Computed values

1. bare (111)-oriented nickel surface, ordered monolayer of the thiol C10H5F17S (R-SH → RS* + ½ H2, R = 1H,1H,2H,2H-perfluorodecyl), 2.75 molecules per nm², 1 per cell: optB88-vdW on rev-vdW-DF2 geometries (remark: not checked against measurements; uncertain by about 0.2 μB) change in slab spin moment due to the molecular overlayer (ferromagnetic state) -0.6 μB per molecule